tetragonal intermetallic ScHfRuCo (P4mm, tetragonal), Nb dopant on a Hf site, substitution level 1/8
functional: r2SCAN
substitution energy: 0.72 eV

orthorhombic zinc hafnium oxide Zn2HfO4 (Imma, orthorhombic), Cd dopant on a Zn site (4-fold site), substitution level 1/8
functional: HSE06
remark: doubtful: it includes the strain energy of another functional's geometry
substitution energy: 0.86 eV

inverse spinel Co2TiO4 (Imma, orthorhombic), Ta dopant on a Ti site, substitution level 1/4
functional: PBEsol
remark: not the ground state
substitution energy: 0.89 eV

Hf2ZrTiSe8 (C2/m), Bi substituting for Hf, 1 in 8
functional: HSE06+D3(BJ)
remark: doubtful: it includes the strain energy of another functional's geometry
substitution energy: 4.39 eV

orthorhombic gallium aluminum antimonide GaAlSb2 (C222, orthorhombic), As dopant on a Sb site, substitution level 1/16
functional: PBEsol
substitution energy: -0.14 eV

L12 PtNi3 (Pm-3m, cubic), Rh dopant on a Pt site, substitution level 1/8
functional: MACE-MPA-0 (machine-learned potential)
substitution energy: 0.38 eV

ZnIn2VO6 (P1), N substituting for O (site 3 of 6), 1 in 18
functional: HSE06
substitution energy: 3.62 eV

B2 IrAl, Sb dopant on an Ir site, substitution level 1/16
functional: r2SCAN
substitution energy: 5.56 eV

Cd5Hg3Se4Te4 (Pm), As substituting for Te (site 1 of 4), 1 in 8
functional: r2SCAN+rVV10
substitution energy: 1.53 eV

orthorhombic indium gallium selenide InGaSe2 (Pmma, orthorhombic), Tl dopant on an In site, substitution level 1/8
functional: vdW-DF-C09
remark: doubtful: it includes the strain energy of another functional's geometry
substitution energy: 0.72 eV

VCo3Si5 (I-4m2), Pt substituting for Co (next to 8 Si), 1 in 12
functional: PBEsol
substitution energy: -0.12 eV

Ba2Mg6Ga3 (P31m), Pb substituting for Ga, 1 in 9
functional: PBEsol
substitution energy: -0.42 eV

cubic manganese nickel sulfide MnNi3S4 (P-43m, cubic), Sb dopant on a Mn site, substitution level 1/4
functional: r2SCAN+rVV10
substitution energy: 4.80 eV

triclinic thallium copper zirconium sulfide Tl2Cu2ZrS4 (P-1, triclinic), Se dopant on a S site (3-fold site), substitution level 1/12
functional: BEEF-vdW
substitution energy: 0.36 eV

monoclinic intermetallic La5Ni5Cu2 (C2/m, monoclinic), Y dopant on a La site (11-fold site), substitution level 1/15
functional: WC
remark: doubtful: it includes the strain energy of another functional's geometry
substitution energy: -0.38 eV

AlB2-type VB2 (P6/mmm, hexagonal), Ga dopant on a B site, substitution level 1/16
functional: HSE06
substitution energy: 4.65 eV